a short-circuited Al(111)/Hf<sub>0.5</sub>Zr<sub>0.5</sub>O<sub>2</sub>(001)/Al(111) capacitor with a polar Pca2_1 film (8 cation planes thick, ordered alloy, fcc Al strained to fit the film, abrupt single-domain model, polarization counted from cubic fluorite, at the interface that the polarization points away from) was studied in r²SCAN+rVV10 (remark: not checked against measurements; the electrode is strained by up to 6.9%), where its areal density of contacts from the film's O to the electrode's Al equals 7.6 per nm², its shortest length of contacts from the film's O to the electrode's Al equals 1.78 Å, its mean length of contacts from the film's O to the electrode's Al equals 1.78 Å, its areal density of contacts from the film's Zr to the electrode's Al equals 11.4 per nm², its shortest length of contacts from the film's Zr to the electrode's Al equals 3.44 Å and its mean length of contacts from the film's Zr to the electrode's Al equals 3.46 Å.